{"compound": "Zn2SeTe", "space_group": "R3m", "method": "PBE+D3(BJ)", "V/N [Å³/atom]": 25.4}